MgCdZn2Te4 [R3m], (11-20) surface, 4.4 Å film / DFT-PBEsol / surface formation energy 0.26 J/m^2
AtCoO6Ra [P312, #149], neutral oxygen vacancy (V_{O}), supercell size: 27 atoms, reference: pure elements / DFT-HSE06 (remark: doubtful: it includes the strain energy of another functional's geometry) / formation energy 1.32 eV
AlCaSi [I41md, #109], germanium incorporated on the silicon sublattice (Ge_{Si}), 1 out of 10 / optB88-vdW / D(E) averaged from about 0.4 eV below to about 0.4 eV above EF 0.356 states/eV per atom
ZrS2 [R-3m], sheet, 1 layer / MS2 / theoretical E_gap 1.50 eV [experiment: bulk ZrS2 (phase not stated): band gap 1.68 eV (single crystal, 298 K, indirect, E perpendicular to c, optical transmission)]
AlCoHfIr [F-43m, #216], (110)-oriented surface, film thickness 6.5 Å / DFT-PBEsol / work function Φ 4.51 eV
Al8As3P5 [Cm, #8], selenium incorporated on the phosphorus sublattice (Se_{P}) (site 3 of 4), 1 out of 10 / DFT-r2SCAN / lattice constant a 12.86 Å / cell parameter along the b axis 7.929 Å / lattice constant c 6.765 Å / mean dopant–neighbour distance over the 4 closest atoms 2.537 Å / volume change per atom 0.760 %
LaPdZnGa2 [I-4m2], (100) surface, 4.3 Å film / DFT-PBEsol / surface formation energy 1.24 J/m^2
stannite CdCu2S4Sn [I-42m, #121], cobalt incorporated on the copper sublattice (Co_{Cu}), 1 out of 8 / DFT-HSE06 (remark: doubtful: it includes the strain energy of another functional's geometry) / substitution energy 0.37 eV
F7SrTa [P21/m, #11], (010)-oriented surface, film thickness 3.6 Å / DFT-HSE06 / mean nearest-neighbour distance 2.008 Å / slab thickness between the outermost nuclei 3.172 Å / closest atom–atom distance 1.866 Å
Ag5BiMg4 [P4/mmm, #123], antimony incorporated on the bismuth sublattice (Sb_{Bi}), 1 out of 4 / DFT-r2SCAN (remark: doubtful) / D(E) averaged from about 0.4 eV below to about 0.4 eV above EF 0.249 states/eV per atom
Cu3Ir [P63/mmc, #194] / DFT-r2SCAN / ΔEf 0.15 eV per atom
RbCoBiCl6 [P312], (11-20) surface, 10.0 Å film / HISS (remark: doubtful: it includes the strain energy of another functional's geometry) / surface formation energy 0.15 J/m^2